| compound | space group | case | functional | result | measured |
|---|---|---|---|---|---|
| tetragonal ordered Sn0.5Ge0.5S2 | I4_1/a | free-standing 2D crystal, 3-layer stack | HSE06@PBE | theoretical direct band gap 2.445 eV | - |
| cubic CdSe (1 1 0) surface | F-43m | 4.3 Å thick | HSE06@PBE | ionization potential 6.2 eV | CdSe (phase not stated): ionisation energy = 6.62 eV (single crystal, (110) face, 1x1 surface) |